Calculated properties

Formula; Space group; System; Method; Density of states N(E) averaged over approximately EF ± 0.2 eV [states/eV per atom]; Spin polarization P close to the Fermi level [%]; Maximum local spin moment [μB]
Ca3FeN3; Cmcm; (001) surface, 5.0 Å film; MS1; 0.160; 100; 1.961